First-principles data

Sc2RhZn (Fm-3m) by PET-OMAD-S (machine-learned potential) (remark: without LO-TO splitting) => top optical phonon 249 cm-1
SrAl2C2 (P-3m1), biaxially strained by +2.4% in the (0001) plane, cell otherwise fixed by LDA => theoretical band gap 0.42 eV